Calculated properties

At the DFT (r2SCAN) level, a Ga atom (with a share of the trapped electrons; neighbours O at 1.93, 1.94 and 2.00 Å; nearest metal In at 2.63 Å; 1.86 Å from the defect) at an O vacancy (charge 0; the missing O was bonded to 1 In and 2 Ga; nearest metals Ga at 1.9 Å, In at 2.2 Å, Ga at 3.0 Å, In at 3.0 Å and Zn at 3.5 Å) in InGaZnO₄ in the amorphous phase (remark: not checked against measurements; a learned potential made the glass; includes a lasting rearrangement of the glass; with the core hole its sign may differ) shows an initial-state contribution to the Ga 1s binding energy shift from the average over Ga atoms in the defect-free film of 0.36 eV and an initial-state Ga 1s core-level binding energy shift relative to the same atom in the defect-free structure of -0.10 eV. At the r2SCAN on r2SCAN+rVV10 geometries level, an N atom (bonded to 2 C and Mo, and to Al of the surface) of intact adsorbed Mo(NMe2)4 on amorphous Al2O3 with 7.2 OH per nm² (coverage 0.90 per nm²) (remark: one small patch, and a learned potential made the glass; the surface is metastable, as it has a lower form; at best metastable, as a reacted form is lower) shows a ground-state partial charge on N from Bader analysis of -1.36 e, a Bader charge on core-ionised N, counting the hole's positive charge of -1.26 e and a ΔN_Bader of the adsorbate (core-hole state minus ground state, overestimates charge transfer) of 0.12. According to transition-state theory on optB88-vdW//r2SCAN+rVV10 (no better than guessing on published processes), the initial uptake of bis(ethylcyclopentadienyl)ruthenium with no inhibitor on pristine Ru(0001) against hydroxylated m-ZrO₂(1̄11) carrying 4.5 μ-OH per nm² (precursor at 10 Pa) (remark: r2SCAN+rVV10 missed its lab check on sticking probabilities; first steps on ideal surfaces, not a film's selectivity; this approach missed its lab check on selectivity; uptake on Ru(0001) may be too high; uptake on ZrO2 may be too high) has a base-10 logarithm of the uptake rate on Ru(0001) relative to ZrO₂ at 150 °C of 12.7, a base-10 logarithm of the uptake rate on Ru(0001) relative to ZrO₂ at 250 °C of 11.4 and a base-10 logarithm of the uptake rate on Ru(0001) relative to ZrO₂ at 350 °C of 10.4. According to ωB97M-V//ωB97X-D3(BJ), the gas-phase dissociation 1-C4F8 → CF2CFCF2 + CF3 (parent molecule: octafluoro-1-butene) (remark: not checked against measurements) has an energy required to break the bond at T = 0 K of 3.74 eV. At the DD-r2SCAN level, Al-site Pd in wurtzite AlN (in its lowest form at each charge) (remark: not checked against measurements) shows a lowest principal elastic dipole moment at charge -1 and EF = Ev (positive sign: defect expands the lattice) of 4.2 eV, an elastic dipole P_mid (intermediate eigenvalue, positive for outward expansion of the crystal), charge -1, EF = VBM of 14.3 eV and a P1 in the -1 charge state for EF = Ev (elastic dipole principal values ordered P1 ≥ P2 ≥ P3, positive for dilatation of the crystal) of 18.5 eV. At the ωB97M-V without VV10//ωB97X-D3(BJ) level, gaseous Ti(OMe)2 (name: dimethoxotitanium) (remark: not checked against measurements) shows an α_iso (static, electronic) of 13.1 Å^3. According to HISS, a Te substitutional in c-Si (net spin 1 μB at charge +1 and 0 μB at charge 0) has a mass-weighted structural difference ΔQ = (Σ mi ΔR_i²)^½ between charge states +1 and 0 of 0.29 amu^½ Å and a ΔR_max between charge states +1 and 0 of 0.02 Å. At the LC-ωPBE-D3(BJ)/SMD//B3LYP-D4 level, the aqueous cleavage of the In-O bond of In(OH)2(H2O)-OSn(OH)3 (a cluster model of an oxide of In, Ga, Zn or Sn, such as IGZO or ITO) by HF with H3O⁺ (3 further explicit waters, etchant at 1 mol/L, its parts already together, a path on which the metal first binds the new group) (remark: this method missed its lab check; includes the metal's uptake of water; the metal may hold too few waters; forms with a further bridge, which can be much lower, were left out) shows a G_rel of the reactant complex (RC) at 25 °C, with the infinitely separated reactants set to zero of -152.9 kJ mol⁻¹, a relative Gibbs energy of TS1 (In-F formation, 25 °C, separated reactants taken as zero) of -114.8 kJ mol⁻¹, a ΔG of the intermediate vs. separated reactants (bond intact, new ligand other than H2O on the metal, 25 °C) of -169.5 kJ mol⁻¹, a Gibbs energy of the In–O cleavage transition state (TS2) at 25 °C measured from the reactants at infinite separation of -119.1 kJ mol⁻¹ and a free energy of the product complex with respect to the isolated reactants at 25 °C of -152.1 kJ mol⁻¹. At the r2SCAN+rVV10 level, a free-standing β-Ga₂O₃ (100) slab (C2/m phase) with 6 cation layers (indexed on a 12.2 × 3.0 × 5.8 Å cell, 2×1 cell, with 2 NH3 taken up on each face per 35 Å² cell) (remark: not checked against measurements) shows a mean Bader charge on NH₃ at the surface with no bonds to cations of 0.00 e, a mean NH₃–cation bond distance for surface NH₃ with 1 cation neighbour of 2.11 Å, an average Bader charge of surface NH₃ bonded to 1 cation of 0.11 e, an average bond length d_avg of surface O coordinated to 3 metal atoms of 1.96 Å and an avg. Bader charge of surface O (CN = 3) of -1.30 e. At the PBEsol + a wind-force scattering model level, a single Si self-diffusion hop by the vacancy mechanism in Rh₂Si (space group No. 62) (3.5 Å jump with fractional vector 0.45, -0.5, 0.21) (remark: the same calculation in r2SCAN missed its lab check; its sign is often wrong in transition metals) shows an electron-wind coefficient K = Z*_wind ρ for current along the jump (negative for a push along the electron flow) of 107 uOhm cm. At the DFT (r2SCAN) level, a pair made of an interstitial F atom and O-site C in α-quartz SiO₂ (charge +1, C1 symmetry, local vibrational mode: the 2nd highest of 2, an asymmetric Si-C-Si stretch, in a phonon gap) shows a fraction of the mode's kinetic energy localized on the defect's C atom of 0.79, a mode KE fraction on one Si (1.90 Å from defect C) of 0.10, a mode KE fraction on one Si (1.91 Å from defect C) of 0.07 and a vibration angle of the defect's C atom with respect to the c-axis of 53 deg. At the DFT (r2SCAN) level, an interstitial Zn atom in organosilicate glass (SiCOH) with one methyl per three Si atoms (charge +1, mean over cells' lowest sites) (remark: this method missed its lab check; the glass is a bond-switching model) shows a shortest Zn–X distance (X = any atom) of 2.13 Å. At the LDA on r2SCAN+rVV10 geometries level, a substrate-free Hf₀.₅Zr₀.₅O₂ film 4 cation layers thick, cut parallel to the (001) plane of the monoclinic P21/c crystal (Hf and Zr in alternate planes, with 2 H2O taken up on each face per 27 Å² cell) (remark: the same calculation in r2SCAN+rVV10 missed its lab check) shows an E_surf (mean of both faces, relative to the crystal and free H2O at 0 K) of -0.40 J m-2 and a mean H₂O uptake energy per molecule, relative to the adsorbate-free film (negative if downhill) of -1.894 eV. At the RPBE level, the Pd–vacancy pair moving on the Ti sublattice in C54 TiSi₂ (path: the lowest for long-range travel) (remark: a rival form or path lies close; not checked against measurements) shows a lowest eigenvalue of the saddle-point elastic dipole tensor relative to the orientation-averaged ground state (positive for lattice expansion) of 0.3 eV, a ΔP2 (ΔP1 ≤ ΔP2 ≤ ΔP3), principal values of the saddle-point elastic dipole minus the orientation-averaged ground-state dipole, positive = expansive of 7.2 eV and a largest principal value of the saddle-point elastic dipole tensor relative to the orientationally averaged ground-state dipole tensor (positive for lattice expansion) of 16.9 eV. According to DFT (r2SCAN), an O atom (bonded to 2 In, 1 Ga and 1 Zn; 3.96 Å from the defect) at interstitial H (charge +1; as a hydroxyl; nearest metals Zn at 2.3 Å, Zn at 2.5 Å, Ga at 2.5 Å, In at 2.9 Å and Ga at 3.0 Å) in amorphous oxide with a metal composition of In:Ga:Zn = 1:1:2 (remark: such values missed their lab check; a learned potential made the glass) has a C_Q (e²qQ/h) of ¹⁷O of 4.21 MHz and an asymmetry ηQ of the quadrupole coupling tensor of 0.30. At the DFT (r2SCAN) level, hydrogen diffusing along a symmetric Σ3 (112)[11̄0] tilt boundary in FCC rhodium (remark: this method missed its lab check) shows a segregation energy relative to the most stable site in bulk Rh (negative = favourable) of -0.28 eV. At the harmonic transition-state theory on r2SCAN+rVV10//rev-vdW-DF2 level, surface decomposition of CH₃C(CH₃)N* to CH₃C(CH₂)N* + H* on the Si termination of TaSi₂(101̄2) (remark: the same calculation in rev-vdW-DF2 missed its lab check on barriers; the surface itself rearranges) shows a log10 of the reverse rate constant in s⁻¹ at 300 °C, per site at unit coverages of 2.1. At the r2SCAN-D4/SMD//B3LYP-D4 with no outer waters level, the aqueous equilibrium [Fe(H2O)6]³⁺ + C2H4O7P2⁴⁻ ⇌ [Fe(C2H5O7P2)(OH)(H2O)3]⁻ + 2 H2O (ligand, in any protonation state: 1-hydroxyethane-1,1-diphosphonate) (remark: the same calculation in ωB97M-V/SMD missed its lab check; the method's mean absolute error on like measurements is 8.8 log units) shows a base-10 logarithm of the binding constant K at 25 °C of 57.5. According to scalar-relativistic r2SCAN, the Sr + Y system (two neutral atoms in free space) (lowest electronic state found, the interaction energy over the bare nuclei's repulsion) (remark: not checked against measurements) has a screening function Φ(R = 0.3 Å) of 0.131, a screening function Φ(R = 0.35 Å) of 0.102, a screening function Φ(R = 0.4 Å) of 0.0815, a screening function Φ(R = 0.45 Å) of 0.0671, a screening function Φ(R = 0.5 Å) of 0.0537 and a screening function Φ(R = 0.6 Å) of 0.0349. According to PBEsol ΔSCF on r2SCAN+rVV10 geometries, a C atom (in C10H24MoN3; bonded to N and 3 C; one of 2 alike) of the adsorbed product of the step N-H* + Mo(NtBu)2(NMe2)2 → N-Mo(NtBu)2(NMe2)* + HNMe2 on β-Si₃N₄(0001) slab terminated by 6.0 NH₂ and 6.0 NH per square nanometer of surface (coverage 0.67 per nm²) (remark: not checked against measurements; the product may have lower forms) has a core-level C 1s binding-energy shift (relative to C bonded to N and 3 C in gaseous Mo(NtBu)2(NMe2)2) of -0.81 eV. According to HSE06-D3(BJ)//r2SCAN+rVV10, the reaction Ge-H* + SiHCl3 → Ge-SiHCl2* + HCl on Si₀.₅Ge₀.₅(100)-(2×1):H (1 H per dimer atom) (1.22 nm² cell) (remark: not checked against measurements; one random arrangement of the alloy; other bonds change too) has a reaction energy before product desorption, relative to the separated reactants of 0.00 eV, a ΔEr for non-interacting reactants going to non-interacting products of 0.20 eV and a gaseous product desorption energy of 0.20 eV. At the r2SCAN-D4//ωB97X-D3(BJ) level, the gas-phase dissociative electron attachment e⁻ + SO(OH) → SO + OH⁻ (remark: not checked against measurements) shows a reaction threshold energy from thermochemistry at 0 K of 1.20 eV. According to DFT-LDA, wurtzite AlN with 25% B on the cation sublattice, the B atoms occupying only every other basal plane (stress-free, Al36B12N48 cell) (remark: not checked against measurements) has a unit-cell edge length a of 2.989 Å and a c lattice parameter of 4.737 Å. According to scalar-relativistic r2SCAN, the Br + Rb system (two neutral atoms in free space) (lowest electronic state found, the interaction energy over the bare nuclei's repulsion) (remark: not checked against measurements) has a screening function Φ(R = 0.7 Å) of 0.0244, a screening function Φ(R = 0.8 Å) of 0.0172, a screening function Φ(R = 0.9 Å) of 0.0127, a screening function Φ(R = 1 Å) of 0.00949, a screening function Φ(R = 1.1 Å) of 0.00711 and a screening function Φ(R = 1.2 Å) of 0.00532. At the r2SCAN+rVV10 level, an interstitial O atom in zinc blende GaSb shows a Q_Bader(O), q = 0 of -1.25 e. According to HSE06 on r2SCAN+rVV10 geometries, polar orthorhombic (Pca2_1) Hf₀.₅Zr₀.₅O₂, Y on 6.25% of cation sites, Ti on 3.12% of cation sites, compensating O vacancies on 1.56% of O sites (stress-free, one quasi-random Zr15Hf14Y2TiO63 cell, lowest unconstrained path found for polarization reversal in 32 formula units) has a computed band-gap energy (at the transition state) of 4.60 eV. According to r2SCAN+rVV10, a 3-atom Rh cluster on Ru(0001), with a full layer of H in fcc hollows (lowest form found, including any reaction with the surface) (remark: it reacts with the surface, and a lower structure may well be missing) has a shortest Rh-Rh distance in the cluster of 2.64 Å, a shortest distance to a surface H atom of 1.74 Å, a net atomic charge summed over the cluster, Bader method of 0.29 e, a μ_spin(cluster), Hirshfeld of 0.0 Bohr magnetons and a binding energy of the cluster to the surface, relative to the free cluster in the same frozen geometry (positive if bound) of 9.35 eV. At the ωB97X-D3(BJ) level, the gas-phase ligand exchange Ni(CH2CHCH2)Cp + SiH3N(CH3)2 → Ni(N(CH3)2)Cp + SiH3CH2CHCH2 shows an internuclear separation of the reacting Ni–C bond in the first reactant of 1.94 Å, a Mayer's bond order for the reacting nickel-carbon bond in the first-listed reactant of 1.96, a Ni Hirshfeld charge (first reactant) of 0.10 e, an internuclear distance of the reacting Si–N bond in the second reactant of 1.72 Å, a second-reactant Mayer bond order for the Si–N bond that undergoes reaction of 1.11 and a Hirshfeld charge of the silicon atom in the second reactant of 0.34 e. At the ωB97X-D3(BJ) level, an intermediate of the gas-phase ligand exchange MoO2Br2 + BH3 → MoH(O)2Br + BH2Br (singlet, whose only reacting bonds are the old Mo-Br and the new Mo-H, off the path) shows a distance between the Mo and Br atoms whose bond is broken in the reaction of 2.42 Å, a Mayer bond index of the Mo-Br bond that the reaction cleaves of 1.05, a distance between the B and H atoms whose bond is broken in the reaction of 2.83 Å, a Mayer bond index of the B-H bond that the reaction cleaves of 0.00, a Mo–H separation for the bond created by the reaction of 1.66 Å and a Mayer bond order for the molybdenum–hydrogen bond established in the course of the reaction of 0.91. According to DFT (r2SCAN), w-AlN:In with In at 16.7% of cation sites (stress-free, one quasi-random Al40In8N48 cell) (remark: the same calculation in r2SCAN+rVV10 missed its lab check) has an electromechanical coupling coefficient k_t² of 5.3 %. According to ωB97M-V//ωB97X-D3(BJ), gaseous FeF(CO)2 (name: dicarbonylfluoroiron) (remark: spin-contaminated) has a C-centred 2p character of the orbital holding the additional electron in the structurally relaxed anion of 37 %, a Fe-centred 3d character of the orbital holding the additional electron in the structurally relaxed anion of 37 %, an O-centred 2p character of the orbital holding the additional electron in the structurally relaxed anion of 20 %, an added-electron orbital character not attributable to occupied free-atom shells (geometry-optimized anion) of 5 % and a root-mean-square radius of the excess electron's orbital at the optimized anion geometry of 1.7 Å. At the CCSD(T)//ωB97X-D3(BJ) level, the reaction IrH₂Cl₂(g) → IrH₂Cl(g) + Cl(g) (remark: not checked against measurements) shows an energy required to break the bond at T = 0 K of 3.34 eV.